Computed values

| Crystal | Space group | Functional | Result |
|---|---|---|---|
| orthorhombic FeLiSe$_{4}$O$_{10}$ | Pnc2 | r2SCAN+U | K$_{0}$ 57 GPa |
| orthorhombic CuLaSrSe$_{3}$ | Pnma | r2SCAN+rVV10 | average Bader volume per Sr atom 19.1 Å3; average Bader volume per La atom 21.7 Å3; average Bader volume per Cu atom 14.3 Å3; average Bader volume per Se atom 31.4 Å3 |
| cubic CrTlCs$_{2}$I$_{6}$ | Fm$\bar{3}$m | r2SCAN+U+rVV10 | m$_{e}$* (DOS) 11 m₀; N$_{c}$ at 300 K 9.6e+20 per cm³; E(next same-spin CB) − E(lowest CB) 0.00 eV; hole eff. mass 1.3 m₀; hole DOS effective mass 4.6 m₀; VB effective density of states at 300 K 2.5e+20 per cm³ |
| rhombohedral PbAg$_{4}$P$_{10}$ | R3m | r2SCAN meta-GGA | V$_{zz}$(Pb) -13.0 ×10²¹ V/m²; Pb quadrupolar asymmetry parameter η$_{Q}$ 0.00 |
| trigonal NbPaBaO$_{6}$ | P$\bar{3}$1c | r2SCAN meta-GGA | m$_{e}$* (DOS) 14 m₀; N$_{c}$ at 300 K 1.4e+21 per cm³; energy distance from the lowest conduction band to the next 0.00 eV; hole eff. mass 2.6 m₀; hole DOS effective mass 5.0 m₀; VB effective density of states at 300 K 2.8e+20 per cm³ |
| cubic Bi$_{4}$Au$_{3}$Nd$_{3}$ | I$\bar{4}$3d | r2SCAN+rVV10 | B/G ratio 1.96; longitudinal sound velocity v$_{L}$ 3.37 km/s; v$_{t}$ 1.86 km/s; average sound velocity 2.07 km/s; characteristic Debye temperature Θ 206 K; theoretical minimum κ$_{L}$ 0.44 W/m·K |
| ScV2Al4 | I4/mmm | r2SCAN meta-GGA | unscreened plasma energy of the conduction electrons 2.79 eV; minimum unscreened ħω_p over polarizations 1.86 eV; lowest plasmon energy 16.26 eV; solar absorptivity of the opaque material 48 %; fraction of daylight transmitted by a 10-nm-thick film 18 %; width of the hyperbolic region 0.00 eV |
| monoclinic InPt$_{2}$Pd$_{4}$ | C2/m | r2SCAN meta-GGA | Pd 4d orbital occupancy per atom 9.3; DOS-weighted average of E − E$_{F}$ over occupied Pd 4d states -2.58 eV; Pt 5d orbital occupancy per atom 9.0; DOS-weighted average of E − E$_{F}$ over occupied Pt 5d states -2.95 eV; In 5s orbital occupancy per atom 1.1; DOS-weighted average of E − E$_{F}$ over occupied In 5s states -6.44 eV |
| monoclinic Pd$_{4}$MnTi | C2/m | r2SCAN meta-GGA | average Bader volume per Ti atom 9.5 Å3; average Bader volume per Mn atom 11.2 Å3; average Bader volume per Pd atom 17.2 Å3 |
| Nb4C2BiAs | P-6m2 | r2SCAN meta-GGA | real part of the dielectric constant at a wavelength of 633 nm -0.19; imaginary dielectric function ε$_{2}$(633 nm) 22 |
| monoclinic VSnCa$_{2}$O$_{6}$ | P2$_{1}$/c | r2SCAN+U shifted to the HSE06 gap | direct absorption edge (α = 1 μm⁻¹) 2.97 eV; calculated E$_{onset}$ − E$_{g}$ 0.21 eV; direct absorption edge (α = 10 μm⁻¹) 4.59 eV; linear absorption coefficient (direct transitions, 589 nm) 0.00 per μm; maximum theoretical PV efficiency for a 0.5-micrometer-thick absorber (direct absorption only) 3.7 % |
| orthorhombic In$_{2}$MnCl$_{4}$ | Pbam | r2SCAN+U+rVV10 | minimum manganese–chlorine bond distance d$_{min}$ 2.50 Å; minimum indium–chlorine bond distance d$_{min}$ 2.97 Å |
| Ca2MnTe3 | Cmcm | r2SCAN+rVV10 | V$_{zz}$(Mn) 2.13 ×10²¹ V/m²; Mn quadrupolar asymmetry parameter η$_{Q}$ 0.45; magnitude of the Mn quadrupole coupling constant 17.0 MHz; Mn NQR frequency ν$_{NQR}$ (highest line) 4.92 MHz |
| LiCeZrN3 | P21/m | r2SCAN meta-GGA | mean atomic volume 13.9 Å^3/atom |
| hexagonal InAuBa | P$\bar{6}$2m | r2SCAN meta-GGA | average net Bader charge per Ba atom 1.24 e; average net Bader charge per Au atom -1.17 e; average net Bader charge per In atom -0.07 e |
| tetragonal ZnPd$_{3}$Sr$_{2}$Ge$_{4}$ | P$\bar{4}$m2 | r2SCAN meta-GGA | unscreened plasma frequency 4.98 eV; root-mean-square Fermi velocity 6.45 ×10⁵ m/s; electrical resistivity times electron MFP 13.4 ×10⁻¹⁶ Ω m²; ω$_{p}$,min 3.39 eV; largest intraband plasma frequency 5.60 eV; ρ × λ (best axis) 10.7 ×10⁻¹⁶ Ω m² |